Calculated properties

Formula; Symmetry; System; Functional; Electronic density of states near the Fermi level (within about 0.4 eV) [states/eV per atom]
tantalum tungsten rhenium sulfide (TaW2ReS8); #25; -; PBE+D3(BJ); 0.350
tungsten molybdenum silicide (W3MoSi8); #12; under uniaxial strain of -2.25% in the [100] direction, other dimensions fixed; GGA-PBE; 0.121